First-principles data

tau-Ni21B6Sb2
functional: r²SCAN
bulk modulus K: 234 GPa

MgBeSn2As4 in I-4, No. 82
functional: r²SCAN+rVV10
equilibrium crystal shape (ECS) elongation: 1.06
flatness of the equilibrium crystal shape: 1
dominant facet family's share of the equilibrium crystal shape (ECS) area: 34 %
surface energy weighted by Wulff facet area fractions: 0.88 J m⁻²
formation energy of a 5 nm nanoparticle: -0.138 eV atom⁻¹
Wadell sphericity of the Wulff polyhedron: 0.96

ordered Ga0.75Al0.25P in I-42m, No. 121, Pd_Ga
functional: r²SCAN, against HSE06's band edges
donor ionization energy ΔE_D from the conduction band edge: 1.77 eV
acceptor level position above E_v: 0.88 eV
ionisation energy of the defect's deepest level with respect to the closer band edge: 0.88 eV

Hf7N8 in P-1
functional: r²SCAN+rVV10
modulus of rigidity (G): 173 GPa
Young's modulus of elasticity: 423 GPa

LaPtSn2 in Immm, No. 71
functional: r²SCAN
cell volume per atom: 25.0 A^3/atom

Y4Ti3SnO14 in R-3m, No. 166
functional: r²SCAN
high-frequency dielectric constant ε_∞ (r2SCAN): 4.96

NaNb6Se8 in P-3, No. 147
functional: r²SCAN+rVV10
total magnetic moment per atom: 0.00 μ_B/atom

Mn5Al in Cmmm
functional: r²SCAN
remark: the magnetic order is undecided
maximum atomic magnetic moment μ_max: 3.70 μB
μ_0M_s: 0.28 T
absolute spin polarisation at the Fermi level: 12 %